DFT results

According to r²SCAN, BeS2Se2Zn3 (space group No. 35) (-0.5% (001) biaxial strain) has a longest Be bond length in the first coordination shell of 2.257 Å and an out-of-plane strain ε_⊥ for the (001) orientation of 0.539 %.